GW (G0W0@r2SCAN) gives triclinic MgGaAlSeSTe2 in P1, triclinic a computed energy gap of 3.18 eV.

r²SCAN predicts that orthorhombic indium vanadate in Cmcm, orthorhombic (-1.6% uniaxial strain along [100]) has a largest V–ligand distance in the first coordination shell of 1.767 Å and a mean lateral strain ε_lat of 0.712 %.

HSE06 gives trigonal KCu3Se2 in P-3m1, trigonal (on the lattice of RbCu3Se2) a computed minimum direct band gap of 2.829 eV.

r2SCAN+D3(BJ) gives BeZnTe2 in P3m1 (remark: doubtful: it includes the strain energy of another functional's geometry) a ΔE_f of -0.46 eV/atom.

r²SCAN gives cubic Y6InBiO2 in Fm-3m, cubic (+1% uniaxial strain along [110], other dimensions held) a lowest zone-center optical phonon frequency (negative if imaginary) of 59.66 cm^-1.

In experiments on unstrained SiC (4H, P63mc), the band gap is 3.25 eV (300 K). mBJ gives 4H-silicon carbide (-0.5% biaxial strain in the (11-20) plane) a computed energy gap of 3.14 eV.

SOGGA predicts that InGa3P3Sb in P3m1 (at 2 GPa) has an average volume per atom of 22.5 Å³/atom.

r²SCAN predicts that rhombohedral Ca2Rh3Co in R-3m, rhombohedral has a ΔE_f of -0.34 eV/atom.

r²SCAN predicts that orthorhombic ZrRhPdPt in Pmmm, orthorhombic has a ΔE_f of -0.92 eV/atom.

LDA gives monoclinic Ti2Ge2O7 in C2/m, monoclinic a density of states N(E) averaged over approximately E_F ± 0.4 eV of 0.418 states/eV per atom and a maximum local spin moment of 0.001 μB.

GGA-PBEsol predicts that tetragonal RbMg4Bi3 in P4/mmm, tetragonal (remark: doubtful: two programs disagree under PBEsol) has an average electron effective mass of 0.05 m_e.

M06-SX predicts that Li2ScMnSe4 in P2/m has a maximum local spin moment of 4.326 μB.

SevenNet-l3i5+D3(BJ) (machine-learned potential) gives rhombohedral LaFBrI in R3m, rhombohedral (remark: without LO-TO splitting) an ω_max(Γ) of 261 cm^-1.

r²SCAN gives tetragonal Ti2Rh in I4/mmm, tetragonal (-2.4% biaxial strain in the (001) plane) a Fermi-surface average of v_F of 4.717 10⁵ m/s, an E(ε) − E(0) of 16.98 meV atom⁻¹ and an average in-plane stress (tensile positive) of -7.421 GPa.

r²SCAN predicts that Al2InGaPSb3 in Amm2 has a mean interatomic distance between aluminum and its 4 nearest neighbouring atoms of 2.610 Å.

r2SCAN+D3(BJ) predicts that vacancy-ordered double perovskite cesium zirconium bromide in Fm-3m, cubic (on the lattice of Rb2ZrBr6) has a static dielectric constant ε_0 of 6.2.